Calculations on Li₂CdSnS₄ (lithium cadmium tin sulfide) (No. 31) with r2SCAN yield a bulk modulus of 39 GPa.